formula; symmetry; case; functional; remark; result
Ba2AuSn3; #69; Sb_Sn (site 1 of 2), 1/12 substitution; vdW-DF2; -; electronic density of states near the Fermi level (within about 0.4 eV) 0.406 states/eV per atom
Pt5Ni3Cu8; #12; Au_Pt (site 1 of 3), 1/15 substitution; r2SCAN+SOC; -; electronic density of states near the Fermi level (within about 0.4 eV) 0.692 states/eV per atom
WPt8; #139; (001) face, 7.8 Å thick film; r2SCAN+SOC; -; electronic density of states near the Fermi level (within about 0.2 eV) 1.035 states/eV per atom
Sr2ZnGa4Ge3; #115; v_Ga× (site 3 of 3), pure-element reservoirs, 30-atom supercell; PBEsol; -; energy of formation 0.80 eV
W2Re2SSe7; #1; W_Se× (site 3 of 7), 24 atoms per supercell; r²SCAN; doubtful: the cells may differ in a second way, such as a distortion that only some of them made, so their differences needn't come from the stated change; electronic density of states near the Fermi level (within about 0.4 eV) 0.370 states/eV per atom
HgI2; -; nanosheet; HSE06; -; "calculated largest spacing between adjacent energy levels near the Fermi level 2.904 eV; calculated energy gap between occupied and unoccupied states 2.904 eV"
TaVMoC2; #160; (11-20) face, 9.1 Å thick film; r2SCAN+SOC; -; calculated band-gap energy 0.00 eV
MgGa2; #227; -; vdW-DF2; -; electronic density of states near the Fermi level (within about 0.4 eV) 0.543 states/eV per atom